DFT results

MgZrN$_{2}$ (#166), -3% isotropic strain within the (0001) plane | DFT (PBEsol) (remark: doubtful: two programs disagree under PBEsol) | c-axis κ$_{lat}$ at 300 K: 17.02 W m⁻¹ K⁻¹